DFT results

According to HSE06 on r²SCAN+rVV10 geometries, a free-standing (-101) slab of monoclinic (P21/c) HfO₂ with 4 cation layers (bare surfaces) (remark: not checked against measurements; the film left that phase as it relaxed, and what it became depends on the search) has a slab energy in excess of the bulk crystal divided by the total area of both surfaces of 1.405 J/m^2, a relative energy ΔE referenced to monoclinic P21/c bulk of 760.2 meV per cation and an absolute vacuum-level difference between the two surfaces of 0.01 eV.
At the PBEsol on r²SCAN+rVV10 geometries level, an unsupported 8-cation-layer (011) slab cleaved from ferroelectric o-ZrO₂ (Pca21) (polar c axis, 1 × (3 O → 2 N) per 38 Å² cell on each surface) (remark: not checked against measurements; includes the effect of the field from its faces' net charge; it may have no barrier to the lower form; only metastable) shows a surface excess energy per unit area, averaged over the top and bottom surfaces and referenced to the crystal and free NH₃ and H₂O at 0 K of 3.195 J/m^2 and an E_rel w.r.t. bulk monoclinic P21/c, NH₃(g) and H₂O(g) at 0 K of 995.5 meV per cation.